Calculated properties

tetragonal (P42/nmc) HfO2 with B on 12.5% of the cation sites and compensating vacancies on 3.12% of the O sites, stress-free, one quasi-random Hf28B4O62 cell | DFT-LDA (remark: not checked against measurements; the tetragonal cell is distorted, and is tetragonal only on average; the cell is held, and may deform if free) | average ion-clamped dielectric constant ε$_∞$: 4.95